We ran harmonic transition-state theory on RPBE//rev-vdW-DF2 on the reaction Mo((CH3)3CN)2(N(CH3)2)2* → Mo(CH3C(CH2)(CH3)N)((CH3)3CN)(N(CH3)2)2* + H* on Mo(321) precovered with 5.4 Al per nm² (1.67 nm² surface supercell) (remark: may be too fast, as any rise to the separated fragments isn't counted; the reactant is unbound in this method, so this means little) and found that its log10 of the forward rate constant in s⁻¹ (200 °C) is 9.6, its log10 of the forward rate constant in s⁻¹ (300 °C) is 10.5 and its log10 of the forward rate constant in s⁻¹ (400 °C) is 11.1. We ran r2SCAN-D4/SMD//B3LYP-D4 on the bond-cleaving attack of HF, accompanied by H3PO4, on the Si–N bond of the Si3N4 cluster model Si(NH2)3-NH2 in water (1 M pre-complexed etchant, +3 explicit H2O, associative route) (remark: this method missed its lab check) and found that its Gibbs energy of the reactant complex relative to the separated reactants (25 °C) is -43.4 kJ/mol, its Gibbs energy of the first transition state relative to the separated reactants (Si-F forms, 25 °C) is -16.7 kJ/mol, its Gibbs energy of the first intermediate relative to the separated reactants (adduct, 25 °C) is -100.3 kJ/mol, its Gibbs energy of the second intermediate relative to the separated reactants (adduct, 25 °C) is -95.8 kJ/mol, its Gibbs energy of the third transition state relative to the separated reactants (Si-O forms and H transfer, 25 °C) is -72.5 kJ/mol and its Gibbs energy of the third intermediate relative to the separated reactants (adduct, 25 °C) is -149.5 kJ/mol. We ran DFT-r2SCAN on an O atom (bonded to 4 In; 3.94 Å from the defect) at an O vacancy (charge +2; the missing O was bonded to 4 In; nearest metals In at 2.2 Å, In at 2.4 Å, In at 2.4 Å, In at 2.7 Å and In at 4.0 Å) in a-In2O3 (remark: not checked against measurements; a learned potential made the glass; without the cell's charged background, about 0.2 eV higher per unit of positive charge; with the core hole its sign may differ) and found that its initial-state O 1s binding-energy shift (relative to its element's mean in the defect-free film) is 0.47 eV and its initial-state O 1s binding-energy shift (relative to the same atom without the defect) is -0.09 eV. We ran DFT-r2SCAN on an O atom (bonded to 3 Ga; 3.82 Å from the defect) at interstitial H (charge -1; as H on metal; nearest metals Zn at 1.7 Å, Ga at 1.9 Å, Zn at 2.6 Å, Ga at 2.9 Å and In at 3.0 Å) in amorphous phase of In-Ga-Zn-O with 1:2:1 cation stoichiometry (remark: not checked against measurements; a learned potential made the glass; usually not the lowest form at this charge; includes a lasting rearrangement of the glass; without the cell's charged background, about 0.2 eV higher per unit of positive charge; with the core hole its sign may differ) and found that its initial-state O 1s binding-energy shift (relative to its element's mean in the defect-free film) is 0.65 eV and its initial-state O 1s binding-energy shift (relative to the same atom without the defect) is 0.11 eV. When the reaction N-H* + Ru(dmpd)2 → N-Ru(dmpd)* + Hdmpd (Ru(dmpd)2 = bis(2,4-dimethylpentadienyl)ruthenium) at a full inhibitor layer of acetic acid (bound by AcOH + NH2* → C2H3O2* + NH3; 4.3 per nm²) on amorphous Si3N4 with 4.3×10¹⁴ cm⁻² NH2 and 4.3×10¹⁴ cm⁻² NH (1.16 nm² slab cell, gas phase at 10 Pa) is calculated with transition-state theory on HSE06-D3(BJ)//r2SCAN+rVV10 (remark: not checked against measurements; a higher saddle may lie on the way; a spectator ligand has slipped on or left its metal; its edge-sharing tetrahedra may be unusually reactive; one patch of a glass that a learned potential made; the slab has a lower form; with estimated vibrations), the log10 of the net rate per site in s⁻¹, ignoring competing reactions (150 °C) is -36.3, the log10 of the net rate per site in s⁻¹, ignoring competing reactions (250 °C) is -29.8 and the log10 of the net rate per site in s⁻¹, ignoring competing reactions (350 °C) is -25.3. When wz-GaN with a cation-site Sc concentration of 16.7% ((0001) film, +3% epitaxial strain, one Ga40Sc8N48 SQS supercell) is calculated with r2SCAN+rVV10 (remark: not checked against measurements), the electromechanical coupling kt² is 11.4 %. We ran DFT-r2SCAN on cubic Si (space group Fd-3m) (under hydrostatic tension) (remark: not checked against measurements) and found that its ideal hydrostatic tensile strength (first peak of the true stress) is 15.6 GPa, its engineering mean linear strain at the peak stress is 14 % and its ratio of the ideal strength to the triaxial modulus 3B is 0.053. When perovskite-type SrTiO3 in which lanthanum replaces 1 of the strontium atoms and aluminum replaces 1 of the titanium atoms in 4 formula units (lowest arrangement found, (001) film clamped to the lattice of LaNiO3, space group P2, pseudocubic axes a ≤ b) is calculated with DFT (LDA) (remark: the same calculation in r2SCAN+rVV10 missed its lab check; for one orientation of the dopants; r2SCAN+rVV10 missed a lab check of how strain shifts anatase's soft mode; omits the quantum motion that keeps real SrTiO3 non-polar), the soft-mode frequency along a is 183 cm-1, the soft-mode frequency along b is 151 cm-1, the soft-mode frequency along c is 155 cm-1, the soft-mode share of the ionic permittivity along a is 0.37, the soft-mode share of the ionic permittivity along b is 0.42 and the soft-mode share of the ionic permittivity along c is 0.32. When an O atom (bonded to 2 Si at 1.61 to 1.68 Å with an angle of 150°; 2.5 Å from the defect's centre; 0.1 Å into the Si0.75Ge0.25 from the interface) at interstitial H (charge +1; 1.0 Å into the Si0.75Ge0.25 from the interface) in a stack of SiO2 on strained Si0.75Ge0.25(001) lattice-matched in plane to Si is calculated with r2SCAN ΔSCF on HSE06 geometries (remark: atoms' shifts narrowly missed their lab check; one small model of the interface; the alloy is an ordered stand-in; includes this model's interface dipole), the core-level O 1s binding-energy shift (relative to the mean line inside the amorphous SiO2 without the defect) is -0.29 eV. When the reaction Ru(tmm)(CO)3 → Ru(tmm)(CO)2* + CO (Ru(tmm)(CO)3 = tricarbonyl(trimethylenemethane)ruthenium) at a full inhibitor layer of 3-hexyne (bound by hexyne + H* → C6H11*; 2.7 per nm²), less one molecule per cell, on amorphous TiO2 with 4.1 OH/nm² (1.46 nm² slab cell, gas phase at 10 Pa) is calculated with transition-state theory on r2SCAN+rVV10 (remark: not checked against measurements; an unconfirmed saddle; one patch of a glass that a learned potential made; the separated products may be too high; with estimated vibrations), the log10 of the net rate per site in s⁻¹, ignoring competing reactions (150 °C) is -12.6, the log10 of the net rate per site in s⁻¹, ignoring competing reactions (250 °C) is -10.4 and the log10 of the net rate per site in s⁻¹, ignoring competing reactions (350 °C) is -8.8. We ran DFT-PBEsol on tetragonal P42/nmc Hf0.5Zr0.5O2 with Eu substituting 18.8% of the cation sites and charge-compensating vacancies on 4.69% of the O sites (fully relaxed, single Hf13Zr13Eu6O61 SQS) (remark: not checked against measurements; the tetragonal cell is distorted, and is tetragonal only on average; nearer to cubic than to tetragonal) and found that its mean optical permittivity is 5.18. We ran harmonic transition-state theory on r2SCAN+rVV10//rev-vdW-DF2 on the decomposition of CH3NCH2* into CH2NCH2* and H* over the Mo/Si-terminated (110) facet of MoSi2 in its tetragonal phase (remark: the same calculation in rev-vdW-DF2 missed its lab check on barriers) and found that its log10 of the forward rate constant in s⁻¹ (200 °C) is 3.9, its log10 of the forward rate constant in s⁻¹ (300 °C) is 5.5, its log10 of the forward rate constant in s⁻¹ (400 °C) is 6.6, its log10 of the backward rate constant in s⁻¹ (300 °C, per site at unit coverages) is 8.9 and its log10 of the reaction probability per collision from the gas (300 °C) is 0.0. When CH3CNHCH3(ads) on Ir(111) is calculated with optB88-vdW//rev-vdW-DF2 (remark: the same calculation in rev-vdW-DF2 missed its lab check), the formation energy (against CH4(g), NH3(g) and H2(g)) is 1.32 eV. When a vacancy of O in alpha-quartz SiO2 (space group P3221) (charge +2, atom: O with 3 Si at 1.77 to 1.81 Å, 1.8 Å from the defect) is calculated with PBEsol ΔSCF on r2SCAN geometries (remark: such values missed their lab check), the core-level O 1s binding-energy shift (relative to the perfect crystal) is 3.48 eV. When germanium replacing hafnium in zircon-type HfO4Si (charge -1, spin 1/2, about C2v symmetry, nucleus: O with 1 Si at 1.62 Å, 1 Ge at 2.17 Å and 1 Hf at 2.18 Å, 2.17 Å from the atom with the most spin, mean of 2 alike) is calculated with DFT-HSE06 (remark: this charge is never the stable one), the net p spin on the atom (in its PAW sphere) is 0.062 electrons. When W solute in cubic CTa (space group Fm-3m) (rich conditions defined by equilibrium with the elemental solids or by vacancy formation energies falling to zero, other intermetallic or compound phases disregarded) is calculated with optB86b-vdW on r2SCAN geometries (remark: not checked against measurements), the equilibrium activation energy of diffusion as an interstitial, from its most stable site (Ta-rich) is 11.02 eV and the equilibrium activation energy of diffusion as an interstitial, from its most stable site (C-rich) is 11.61 eV.